Calculated properties

Ge1 Ir2 Pd2 Si1 (space group P3m1, no. 156) | PBE | cell volume per atom: 15.2 Å³/atom